formula  case  theory  result
gaseous SbCl5  name: antimony pentachloride  ωB97M-V//ωB97X-D3(BJ)  Cl 3p share of the orbital emptied by vertical ionization 100 %; root-mean-square radius of the orbital emptied by vertical ionization 2.4 Å
gaseous HfCl2(OH)2  name: dichlorodihydroxohafnium  ωB97M-V//ωB97X-D3(BJ)  Cl 3p share of the orbital emptied by vertical ionization 93 %; O 2p share of the orbital emptied by vertical ionization 6 %; root-mean-square radius of the orbital emptied by vertical ionization 2.2 Å
gaseous SiCl4  name: silicon tetrachloride  ωB97M-V//ωB97X-D3(BJ)  Cl 3p share of the orbital emptied by vertical ionization 100 %; root-mean-square radius of the orbital emptied by vertical ionization 2.3 Å
gaseous MoO2Cl2(NHMe2)  name: dichloro(dimethylamine)dioxomolybdenum  ωB97M-V//ωB97X-D3(BJ)  Cl 3p share of the orbital emptied by vertical ionization 95 %; root-mean-square radius of the orbital emptied by vertical ionization 2.0 Å
gaseous CuCl(C2Me2)  name: (2-butyne)chlorocopper  ωB97M-V//ωB97X-D3(BJ)  Cl 3p share of the orbital emptied by vertical ionization 46 %; Cu 3d share of the orbital emptied by vertical ionization 44 %; C 2p share of the orbital emptied by vertical ionization 8 %; root-mean-square radius of the orbital emptied by vertical ionization 1.7 Å
gaseous SnCl2(NH3)  name: amminedichlorotin  ωB97M-V//ωB97X-D3(BJ)  Cl 3p share of the orbital emptied by vertical ionization 40 %; Sn 5s share of the orbital emptied by vertical ionization 32 %; Sn 5p share of the orbital emptied by vertical ionization 22 %; root-mean-square radius of the orbital emptied by vertical ionization 2.1 Å
gaseous TaCl5(thf)  name: pentachloro(tetrahydrofuran)tantalum  ωB97M-V//ωB97X-D3(BJ)  Cl 3p share of the orbital emptied by vertical ionization 100 %; root-mean-square radius of the orbital emptied by vertical ionization 2.5 Å
gaseous InHCl2  name: dichlorohydridoindium  ωB97M-V//ωB97X-D3(BJ)  Cl 3p share of the orbital emptied by vertical ionization 83 %; H 1s share of the orbital emptied by vertical ionization 13 %; root-mean-square radius of the orbital emptied by vertical ionization 2.0 Å